compound, case, method, remark, area-normalised count of contacts from film scandium to electrode tungsten [per nm²], length of the shortest contact between scandium in the film and tungsten in the electrode [Å], average contact length d_avg from scandium in the film to tungsten in the electrode [Å], area-normalised count of contacts from film aluminum to electrode tungsten [per nm²], length of the shortest contact between aluminum in the film and tungsten in the electrode [Å], average contact length d_avg from aluminum in the film to tungsten in the electrode [Å]
short-circuited Pt(111)/wurtzite Al0.67Sc0.33N(0001)/Pt(111) capacitor, "8 cation planes thick, ordered alloy with zigzag chains of the rarer cation, fcc Pt strained to fit the film, abrupt single-domain model, with W in place of the metal of the electrode's first plane at its top interface, polarized toward the top interface, at the interface that the polarization points toward", r2SCAN+rVV10, not checked against measurements; an electrode reconstructed, 25.3, 2.81, 3.70, 21.7, 3.01, 3.06